Calculated properties

According to r²SCAN ΔSCF on r²SCAN+rVV10 geometries, a C atom (in a molecule with no bond to the surface; bonded to 4 C) of intact adsorbed tBuCOOH on β-Si3N4(0001) (6.0 NH2/nm², 6.0 NH/nm²) (θ = 0.67 nm⁻²) (remark: not checked against measurements) has a core-level C 1s binding-energy shift (relative to C bonded to 4 C in gaseous tBuCOOH) of -1.74 eV, an initial-state part of the C 1s shift (relative to C bonded to 4 C in gaseous tBuCOOH) of -0.87 eV and a final-state (screening) part of the C 1s shift (relative to C bonded to 4 C in gaseous tBuCOOH) of -0.87 eV.
At the r²SCAN ΔSCF on r²SCAN+rVV10 geometries level, a C atom (in CH3; bonded to 3 H, and to 3 Ta of the surface; one of 2 alike) of reacted InMe3 (split into CH3In (on Ta) and 2 × CH3 (on Ta)) on adsorbate-free Ta (110) facet (θ = 0.81 nm⁻²) (remark: not checked against measurements; other products may be lower) shows a ΔBE(C 1s) vs. C bonded to 3 H and In in InMe3(g) (adsorbate-free surface work function added) of -0.33 eV, an initial-state part of the C 1s shift (relative to C bonded to 3 H and In in gaseous InMe3, after adding the adsorbate-free surface's work function) of 2.37 eV and a final-state (screening) part of the C 1s shift (relative to C bonded to 3 H and In in gaseous InMe3, after adding the adsorbate-free surface's work function) of -2.70 eV.
At the r²SCAN ΔSCF on r²SCAN+rVV10 geometries level, a C atom (bonded to H, 2 C and Pt) of intact adsorbed Pt(MeCp)Me3 on clean (110) surface of GaAs (θ = 0.74 nm⁻²) (remark: not checked against measurements; partly dissociated, with a bond stretched by over 18%) shows a core-level C 1s binding-energy shift (relative to C bonded to H, 2 C and Pt in gaseous Pt(MeCp)Me3, 1.42, 1.43 and 2.33 Å from its heavy neighbours) of -1.10 eV, an initial-state part of the C 1s shift (relative to C bonded to H, 2 C and Pt in gaseous Pt(MeCp)Me3, 1.42, 1.43 and 2.33 Å from its heavy neighbours) of 0.38 eV and a final-state (screening) part of the C 1s shift (relative to C bonded to H, 2 C and Pt in gaseous Pt(MeCp)Me3, 1.42, 1.43 and 2.33 Å from its heavy neighbours) of -1.48 eV.
At the HSE06 ΔSCF level, a C atom (bonded to 1 C at 1.51 Å and 3 Si at 1.95 to 1.99 Å; 1.6 Å from the defect's centre; 2.4 Å into the 4H-SiC from the interface) at a Si vacancy (charge +2; 3.8 Å into the 4H-SiC from the interface) in a stack of SiO2 on a 4H-SiC(11-20) substrate (remark: atoms' shifts narrowly missed their lab check; one small model of the interface; atoms move off their sites) shows a C 1s CLS vs. the mean BE inside defect-free 4H-SiC of 1.93 eV.
At the RPBE ΔSCF on r²SCAN+rVV10 geometries level, a C atom (bonded to H and 2 C; one of 3 alike) of intact adsorbed Pt(MeCp)Me3 on clean (100) surface of TiN (θ = 0.86 nm⁻²) (remark: not checked against measurements; partly dissociated, with a bond stretched by over 18%) shows a core-level C 1s binding-energy shift (relative to C bonded to H, 2 C and Pt in gaseous Pt(MeCp)Me3, a mean over 3 such atoms, after adding the adsorbate-free surface's work function) of -2.97 eV.
According to RPBE ΔSCF on r²SCAN+rVV10 geometries, a C atom (bonded to 3 H and N; one of 4 alike) of intact adsorbed SiMe2(NMe2)2 on adsorbate-free Pd (111) facet (θ = 0.95 nm⁻²) (remark: not checked against measurements) has a work-function-corrected C 1s BE shift (adsorbate-free surface Φ added) relative to C bonded to 3 H and N in gas-phase Me2Si(NMe2)2 of -0.48 eV.
According to r²SCAN ΔSCF on r²SCAN+rVV10 geometries, a C atom (bonded to 3 H and Si; one of 2 alike) of intact adsorbed SiMe2(NMe2)2 on a-HfO2 (6.7 F/nm²) (θ = 0.84 nm⁻²) (remark: not checked against measurements; one small patch, and a learned potential made the glass; the surface is metastable, as it has a lower form) has a C 1s core-level shift with respect to C bound to 3 H and Si in gaseous bis(dimethylamino)dimethylsilane of 0.93 eV, an initial-state term of the carbon 1s core-level shift (CLS), taking carbon bonded to 3 H and Si in an isolated (CH₃)₂Si[N(CH₃)₂]₂ molecule as zero of 1.85 eV and a final-state effect on the carbon 1s binding energy shift measured from C with 3 H and one Si as bonded neighbours in Me2Si(NMe2)2 vapour of -0.92 eV.
According to r²SCAN ΔSCF on r²SCAN+rVV10 geometries, a C atom (in CH3O; bonded to 3 H and O) of the adsorbed product of the step MeOH → OMe* + H* (MeOH dissociates at a bond to H) on bare rutile-phase TiO2 (110) substrate (θ = 0.87 nm⁻²) (remark: not checked against measurements; the product may have lower forms) has a C 1s XPS chemical shift from C bound to 3 H and one O in gaseous methanol of -0.58 eV, an initial-state part of the C 1s shift (relative to C bonded to 3 H and O in gaseous MeOH) of 1.31 eV and a final-state (screening) part of the C 1s shift (relative to C bonded to 3 H and O in gaseous MeOH) of -1.89 eV.
According to PBEsol ΔSCF on r²SCAN+rVV10 geometries, a C atom (in C6H18N3Zr; bonded to 3 H and N; one of 6 alike) of the adsorbed product of the step O-H* + Zr(NMe2)4 → O-Zr(NMe2)3* + HNMe2 on SiO2(101) (α-cristobalite, single SiOH: 4.9 nm⁻²) (θ = 0.61 nm⁻²) (remark: not checked against measurements; the product may have lower forms) has a shift in C 1s binding energy from C bonded to 3 H and N in gas-phase Zr(NMe2)4 (mean over 8 atoms) of -0.25 eV.
At the PBEsol ΔSCF on r²SCAN+rVV10 geometries level, a C atom (in C5HF6O2, which has no bond to the surface; bonded to O and 2 C; one of 2 alike) of reacted hexafluoroacetylacetone (enol) (split into C5HF6O2 (with no bond to the surface) and H (on N)) on amorphous Si2N2O surface bearing 1.7 NH2, 3.4 OH and 3.4 NH nm⁻² (θ = 0.85 nm⁻²) (remark: not checked against measurements; one small patch, and a learned potential made the glass; the surface is metastable, as it has a lower form; other products may be lower) shows a core-level C 1s binding-energy shift (relative to C bonded to O and 2 C in gaseous Hhfac, a mean over 2 such atoms) of -2.68 eV.
According to HSE06 ΔSCF on r²SCAN+rVV10 geometries, a C atom (bonded to 2 H, N and C) of intact adsorbed HNEtMe on clean α-Al2O3(0001) (θ = 0.73 nm⁻²) (remark: not checked against measurements) has a core-level C 1s binding-energy shift (relative to C bonded to 2 H, N and C in gaseous HNEtMe) of 0.35 eV.
According to PBEsol ΔSCF on r²SCAN+rVV10 geometries, a C atom (bonded to 2 H and 2 C, and to W of the surface) of intact adsorbed butanal on adsorbate-free W (110) facet (θ = 0.88 nm⁻²) (remark: not checked against measurements) has a core-level C 1s binding-energy shift (relative to C bonded to 2 H and 2 C in gaseous butanal, 1.50 and 1.52 Å from its heavy neighbours, after adding the adsorbate-free surface's work function) of -1.09 eV.
According to r²SCAN ΔSCF on r²SCAN+rVV10 geometries, a C atom (in C2H3O2; bonded to 2 O and C) of reacted acetic acid (split into C2H3O2 (on La) and H (on O)) on hydroxylated hexagonal La2O3(0001), with 10.0 OH per nm² (coverage 0.83 per nm²) (remark: not checked against measurements; one of several forms of this termination; the surface is metastable, as it has a lower form; other products may be lower; a little less sure, as it converged slowly) has a ΔBE(C 1s) vs. C bonded to 2 O and C in AcOH(g) of -2.87 eV and a C 1s final-state shift vs. C with 2 O and one C as nearest neighbors in AcOH vapor of -1.76 eV.
According to RPBE ΔSCF on r²SCAN+rVV10 geometries, a C atom (bonded to 3 H and N; C-N 1.45 Å; one of 4 alike) of intact adsorbed ZrCp(NMe2)3 on p(2×2)-O/Ir(111) (0.25 ML, fcc hollow) (θ = 0.98 nm⁻²) (remark: not checked against measurements; the hole is probably overscreened in this small cell; a charge-transfer final state, so the main line may lie higher) has a C 1s BE shift (adsorbate-free surface WF added, ref. C bonded to 3 H and N in ZrCp(NMe2)3 gas) of 0.18 eV.
At the r²SCAN ΔSCF level, a cobalt interstitial in 4H-carborundum (4H polytype, charge -1, atom: C with 4 Si at 1.81 to 1.95 Å and 1 Co at 2.02 Å, 2.0 Å from the defect) (remark: such values missed their lab check) shows a C 1s binding energy shift with respect to the corresponding site in the pristine bulk of -0.36 eV, a ΔE_B(C 1s) relative to the perfect-crystal C site average of -0.38 eV, an initial-state contribution to the C 1s core-level shift relative to the same site in the perfect crystal of -0.19 eV and a ΔE_B(C 1s) due to final-state effects (vs. the same site in the pristine host) of -0.17 eV.
At the r²SCAN ΔSCF on r²SCAN+rVV10 geometries level, a C atom (in C2H6N; bonded to 3 H and N; one of 2 alike) of reacted Sn(NMe2)4 (split into C6H18N3Sn (on Cu) and C2H6N (on Cu)) on adsorbate-free Cu (111) facet (θ = 0.67 nm⁻²) (remark: not checked against measurements; other products may be lower) shows a vacuum-referenced C 1s binding-energy shift (using the adsorbate-free surface work function) relative to C bonded to 3 H and N in gaseous Sn(NMe2)4 of -1.16 eV, a C 1s core-level shift excluding final-state screening (vs. C coordinated to 3 H and one N in Sn(NMe2)4 gas, adsorbate-free substrate work function added) of 1.14 eV and a final-state (screening) part of the C 1s shift (relative to C bonded to 3 H and N in gaseous Sn(NMe2)4, after adding the adsorbate-free surface's work function) of -2.30 eV.
According to RPBE ΔSCF on r²SCAN+rVV10 geometries, a C atom (bonded to 3 H and C; one of 8 alike) of intact adsorbed Ta(NtBu)(NEt2)3 on bare Mo(110) (coverage 0.65 per nm²) (remark: not checked against measurements; the hole is probably overscreened in this small cell; a charge-transfer final state, so the main line may lie higher) has a core-level C 1s binding-energy shift (relative to C bonded to 3 H and C in gaseous Ta(NtBu)(NEt2)3, a weighted mean over 9 such atoms, after adding the adsorbate-free surface's work function) of -0.05 eV.
According to RPBE ΔSCF on r²SCAN+rVV10 geometries, a C atom (bonded to H, N and 2 C; one of 2 alike) of intact adsorbed SiH3(NiPr2) on bare C54-TiSi2(001) (coverage 0.64 per nm²) (remark: not checked against measurements; the thin slab distorts; the surface is metastable, as it has a lower form; a bond of the surface opens; the hole is probably overscreened in this small cell; a charge-transfer final state, so the main line may lie higher) has a core-level C 1s binding-energy shift (relative to C bonded to H, N and 2 C in gaseous SiH3(NiPr2), after adding the adsorbate-free surface's work function) of -1.48 eV.
At the PBEsol ΔSCF on r²SCAN+rVV10 geometries level, a C atom (bonded to 3 H and C; 3.4 Å above the adsorbate-free surface's top heavy atom) of intact adsorbed AlEt3 on adsorbate-free Co (0001) facet (θ = 1.19 nm⁻²) (remark: not checked against measurements; partly dissociated, with a bond stretched by over 18%; at best metastable, as a reacted form is lower) shows a core-level C 1s binding-energy shift (relative to C bonded to 3 H and C in gaseous AlEt3, after adding the adsorbate-free surface's work function) of -0.81 eV.
At the PBEsol ΔSCF on r²SCAN+rVV10 geometries level, a C atom (bonded to 2 H, C and S) of intact adsorbed BuSH on hydroxylated monoclinic ZrO2(-111) surface (4.5 bridging OH/nm²) (θ = 0.75 nm⁻²) (remark: not checked against measurements; at best metastable, as a reacted form is lower; a bond of the surface opens) shows a core-level C 1s binding-energy shift (relative to C bonded to 2 H, C and S in gaseous BuSH) of -1.22 eV.
At the r²SCAN ΔSCF on r²SCAN+rVV10 geometries level, a C atom (in C4H12NSi; bonded to 3 H and C; one of 2 alike) of the adsorbed product of the step Si-H* + SiH2(NEt2)2 → Si-SiH2(NEt2)* + HNEt2 on Si0.5Ge0.5(100)-(2×1), with one H on each dimer atom (coverage 0.82 per nm²) (remark: not checked against measurements; one random arrangement of the alloy; the product may have lower forms) shows a C 1s XPS binding-energy shift relative to C bonded to 3 H and C in gaseous bis(diethylamino)silane (BDEAS) of -0.78 eV, an initial-state part of the C 1s shift (relative to C bonded to 3 H and C in gaseous SiH2(NEt2)2) of 0.35 eV and a final-state (screening) part of the C 1s shift (relative to C bonded to 3 H and C in gaseous SiH2(NEt2)2) of -1.13 eV.
At the r²SCAN ΔSCF on r²SCAN+rVV10 geometries level, a C atom (in CH3; bonded to 3 H, and to O of the surface) of reacted AlMe2Cl (split into CH3AlCl (on Cu and O) and CH3O (with O from the slab, with no bond to the surface)) on bare Cu2O(111) (coverage 0.81 per nm²) (remark: not checked against measurements; another termination may be more stable; the surface is metastable, as it has a lower form; other products may be lower; less sure, as electrons probably drifted into a level that the hole pulls down) shows a C 1s core-level shift (CLS) referenced to C coordinated by 3 H and Al in the free AlMe2Cl molecule of 1.78 eV and a final-state part of the C 1s binding-energy shift vs. C bonded to 3 H and Al in gas-phase AlMe2Cl of -1.11 eV.
At the r²SCAN ΔSCF on r²SCAN+rVV10 geometries level, a C atom (in C2H5S; bonded to 3 H and C) of reacted EtSH (split into C2H5S (on Ti) and H (on Ti)) on adsorbate-free Ti (0001) facet (θ = 0.84 nm⁻²) (remark: not checked against measurements; other products may be lower) shows a core-level C 1s binding-energy shift (relative to C bonded to 3 H and C in gaseous EtSH, after adding the adsorbate-free surface's work function) of -1.08 eV, an initial-state part of the C 1s shift (relative to C bonded to 3 H and C in gaseous EtSH, after adding the adsorbate-free surface's work function) of 0.88 eV and a final-state (screening) part of the C 1s shift (relative to C bonded to 3 H and C in gaseous EtSH, after adding the adsorbate-free surface's work function) of -1.96 eV.
According to HSE06 ΔSCF on r²SCAN+rVV10 geometries, a C atom (in C2H5Al; bonded to 3 H and C) of reacted AlEt3 (split into C2H5Al (on Ga and N) and 2 × C2H5 (on Ga)) on clean (10-10) surface of GaN (θ = 1.01 nm⁻²) (remark: not checked against measurements; other products may be lower) has a ΔE_B(C 1s) relative to C bound to 3 H and C in the free Al(C2H5)3 molecule of -0.20 eV.
At the PBEsol ΔSCF on r²SCAN+rVV10 geometries level, a C atom (in C4H11O3Si; bonded to 2 H, O and C; one of 2 alike) of the adsorbed product of the step O-Si(OEt)3* + H2O → O-Si(OH)(OEt)2* + EtOH (earlier: Si(OEt)4 binds at O-H and loses OEt as EtOH) on amorphous InGaZnO4 with 6.9 OH per nm² (coverage 0.86 per nm²) (remark: not checked against measurements; one small patch, and a learned potential made the glass; the surface is metastable, as it has a lower form; the product may have lower forms) shows a C 1s core-level shift (CLS) vs. gas-phase TEOS C bonded to 2 H, O and C of -1.17 eV.
According to PBEsol ΔSCF on r²SCAN+rVV10 geometries, a C atom (in C4H10AlO; bonded to 3 H and Al) of reacted AlMe2(OiPr) (split into C4H10AlO (on Al and N) and CH3 (on Al)) on clean (10-10) surface of AlN (θ = 0.59 nm⁻²) (remark: not checked against measurements; other products may be lower) has a C 1s BE shift from the gas-phase DMAI value for C with bonds to 3 H and Al of -0.87 eV.